| Formula | Case | Theory | Remark | ΔE<sub>rxn</sub> [eV] |
|---|---|---|---|---|
| O vacancy near the interface of monoclinic HfO<sub>2</sub>(001) on amorphous SiO<sub>2</sub> | 2.2 Å into the amorphous SiO2 from interface 1, total charge 0, reaction: among the atoms of Si-Si + HF, a step that breaks Hf-F, O-Si, Si-F, Si-O and Si-H and forms Si-H and Si-F | RPBE | one path at one site in one model; not checked against measurements | 1.26 |